First-principles data

Cs2Mg3W4O16 in I-42d; r2SCAN+U; ΔH_f: -2.4 eV/atom
Ac₃Os in R3̄c, rhombohedral; isotropic Eliashberg theory in r2SCAN; r2SCAN superconducting transition temperature from isotropic Eliashberg theory: 0.0 K
B₂Ge₃Os₆Sc₆Si in P6̄, hexagonal; DFT (r2SCAN); bulk modulus B: 190 GPa
CaGa₄La in P6/mmm, hexagonal; vdW-DF-cx; total magnetic moment per atom: 0.0 μB per atom
Hf₂O₃Zr in P6̄2m, hexagonal; hybrid DFT (HSE06); calculated minimum direct band gap: 0.64 eV
Li8InGa7Te16 in P1; Meep, on r2SCAN+rVV10 with the gap of HSE06; WGP extinction ratio at 248 nm: 48.6 dB; wire grid polarizer transmission (248 nm): 40 %
AlGaO₃ in I4̄m2, tetragonal; DFT (r2SCAN); D_calc: 4.91 g/cc; energy above the lowest-energy combination of other phases: 187 meV per atom; atomisation energy per atom: 5.50 eV/atom
FeIn3O6 in Ia-3; r2SCAN+U; D_calc: 6.62 g/cc; energy above the lowest-energy combination of other phases: 38 meV per atom
AlZrTe in P4/nmm; r2SCAN+rVV10; ΔH_f: -0.7 eV/atom
CaY2Ni2 in R-3m; DFT (r2SCAN); total magnetic moment per atom: 0.0 μB per atom
Mg₃Na₃Sc₃Se₈Te in Cm, monoclinic, gap: G0W0; the Bethe-Salpeter equation (on r2SCAN's bands); lowest singlet exciton binding energy from the Bethe–Salpeter equation: 0.364 eV; total oscillator strength f_tot of the first bright exciton: 1.94 per nm³; first bright exciton's oscillator strength in its most strongly absorbed polarisation: 2.9 per nm³; E(S_1) − E(T_1): 24.6 meV
Ag₂MgSiTe₄ in Pc, monoclinic; DFT (r2SCAN); D_calc: 5.16 g/cc; energy above the lowest-energy combination of other phases: 3 meV per atom; atomisation energy per atom: 3.00 eV/atom